We ran DFT-r2SCAN on orthorhombic NiWB(1 5 0) (Cmcm) (non-spin-polarized) and found that its work function Φ is 4.83 eV. As measured, the (310) surface of Nb (Im-3m) has a work function of 4.18 eV (single crystal, (310) face, thermionic emission). When the (310) surface of Nb (Im-3m) is calculated with DFT-r2SCAN, the work function Φ is 3.69 eV.